Computed values

* IrRhZnSn(1 1 0) (space group F-43m), 6.6 Å slab: r²SCAN density of states within about 0.2 eV of the Fermi level 0.579 states/eV per atom
* Zr3Pt3ZnAl2(0 1 0) (space group Amm2), 18.3 Å slab: r²SCAN+SOC density of states within about 0.2 eV of the Fermi level 0.556 states/eV per atom
* Ag2Cu2TeO6, (010)-cut slab, thickness ≈ 9 Å, indices referred to the ordered cell, Cr substituted for the outermost Cu: GGA-PBEsol density of states within about 0.2 eV of the Fermi level 0.334 states/eV per atom, spin polarisation near the Fermi level -67.60 %, largest spin moment on one atom 2.179 μB
* Co3PdNi6(0 1 0) (space group P21/m), 5.2 Å slab: r²SCAN density of states within about 0.2 eV of the Fermi level 1.111 states/eV per atom, spin polarisation near the Fermi level -65.65 %, largest spin moment on one atom 2.137 μB
* Pt5Ag(1 1 0) (space group P4/mmm), 9.8 Å slab: LDA density of states within about 0.2 eV of the Fermi level 1.540 states/eV per atom
* CaScTaIr2(1 0 0) (space group I-4m2), 6.5 Å slab: optB88-vdW density of states within about 0.2 eV of the Fermi level 1.010 states/eV per atom
* HfNbMn2(1 1 0) (space group Fm-3m), 6.5 Å slab: mBEEF density of states within about 0.2 eV of the Fermi level 0.907 states/eV per atom, spin polarisation near the Fermi level -42.82 %, largest spin moment on one atom 2.917 μB
* Mn4AlSnC2 (space group P-6m2), (11-20) surface, 7.3 Å film: GGA-PBEsol (remark: not the ground state) density of states within about 0.2 eV of the Fermi level 0.692 states/eV per atom, spin polarisation near the Fermi level -22.09 %, largest spin moment on one atom 2.310 μB